DFT results

Task: estimate the r2SCAN+D3(BJ) result for 3R-NbS2 in R3m (+0.75% shear strain between [11-20] and [1-100]).
Answer: lowest ω_opt(Γ) (< 0 if imaginary) 219.1 cm^-1

Q: What does DFT-PBEsol give for hexagonal CuSnBi in P6_3mc, hexagonal (P = 4 GPa)?
A: The lowest ω_opt(Γ) (< 0 if imaginary) is 43.43 cm^-1.